DFT results

We ran PBEsol on the (100) tetragonal MnRh₅Cu₂ surface [No. 139] (film thickness 5.6 Å) and found that its workfunction is 4.95 eV.
We ran HSE06 on the (001) monoclinic V₂MnPd₈ surface [No. 12] (film thickness 11.7 Å) (remark: doubtful: the cells may be in different spin or electronic states, so their differences needn't come from the stated change) and found that its workfunction is 4.33 eV.